Crystal  Symmetry  System  Theory  Remark  Lowest optical-branch frequency at the BZ center (negative for an imaginary mode) [cm-1]
MnPd2  Cmcm  -  MACE-MPA-0 (machine-learned potential)  not the ground state  15.11
tetragonal Cu₂BaS₂  I4/mmm, no. 139  -  GGA-PBEsol  -  75.84
cubic CuCoRu₆  Pm3̄, no. 200  -  MACE-MPA-0 (machine-learned potential)  -  -82.80
orthorhombic SnAg₂ZnS₄  I222, no. 23  -  PET-OMAD-S (machine-learned potential)  doubtful: it relaxed to a cell whose proportions differ from the given one's by over 8%  11.30
monoclinic ordered In₀.₅Al₀.₅S  C2/c, no. 15  -  SevenNet-l3i5 (machine-learned potential)  doubtful: it relaxed to a cell whose proportions differ from the given one's by over 8%  48.38
hexagonal HfAl₂CdO₆  P6̄m2, no. 187  -  SevenNet-0 (machine-learned potential)  -  -271.6
rhombohedral FeInZn₃O₆  R3m, no. 160  -  PET-OMat-S (machine-learned potential)  -  55.20
orthorhombic PtCoSi₂  Pmc2₁, no. 26  -  HISS  -  98.76
tetragonal Cu₂VZrSi₄  P4mm, no. 99  -  GGA-PBEsol  -  142.9
monoclinic Ru₃NbO₈  C2/m, no. 12  -  SevenNet-l3i5 (machine-learned potential)  -  77.74
InN  -  +0.75% biaxial strain parallel to (0001)  GGA-PBEsol  -  85.42
tetragonal GaCo₄Mg₃  P4/mmm, no. 123  -  r²SCAN  doubtful: it relaxed to a cell whose proportions differ from the given one's by over 8%  94.90